Computed values

Task: estimate the HSE06 on r2SCAN geometries result for a Zn atom (bonded to 4 O at 1.94 to 2.00 Å) in InGaZnO4 quenched into the amorphous state at 270 K ps⁻¹ (no defects, quench #4) (remark: such values missed their lab check; a learned potential made the glass).
Answer: quadrupole coupling C_Q of ⁶⁷Zn -12.6 MHz